r2SCAN meta-GGA gives otavite (CdCO3) (R-3c) a mass per unit volume of 4.98 g/cc, a formation energy with respect to competing phases of -186 meV atom⁻¹ and a cohesive energy (E_coh) of 4.95 eV atom⁻¹. When it is measured, the density is 5.03 g/cm³ (otavite, calculated from X-ray cell). Meep, on r2SCAN with the gap of G0W0@r2SCAN gives rhombohedral Bi2MgSnO6 (R3) (gap: G0W0, wavelength: 248, period: 100, width: 30, height: 150) a wire-grid polarizer extinction ratio at 248 nm of 9.5 dB and a TM transmittance of the wire-grid polarizer at 248 nm of 66 %.